{"formula": "reaction Cu(dmap)2* → Cu(dmap)* + dmap* on Al/Cu-terminated η2-CuAl(001) (axes b < c < a)", "case": "dmap: 1-dimethylamino-2-propoxide", "xc": "rev-vdW-DF2", "remark": "the saddle has no imaginary mode on a rigid slab; it probably has a faster way to split", "Cu-O separation at the saddle point for the dissociating bond [angstrom]": 3.07, "total net Bader charge of the adsorbed species in the TS geometry [e]": -1.58, "zero-point energy contribution to the forward activation barrier [eV]": -0.06}
{"formula": "reaction Cu(dmap)2* + H* → Cu(dmap)* + Hdmap* on Al-terminated θ-CuAl2(001)", "case": "Hdmap: 1-dimethylamino-2-propanol, dmap: 1-dimethylamino-2-propoxide", "xc": "rev-vdW-DF2", "Cu-O separation at the saddle point for the dissociating bond [angstrom]": 2.75, "magnitude of the imaginary frequency at the transition state in the rigid-slab approximation [cm^-1]": 1240, "total net Bader charge of the adsorbed species in the TS geometry [e]": -1.95, "zero-point energy contribution to the forward activation barrier [eV]": -0.04}